{"compound": "RbMo3Te3", "space_group": "P63/m", "method": "r²SCAN+rVV10", "mean net atomic charge of Rb from Bader analysis [e]": 0.79, "mean net atomic charge of Mo from Bader analysis [e]": 0.48, "mean net atomic charge of Te from Bader analysis [e]": -0.74}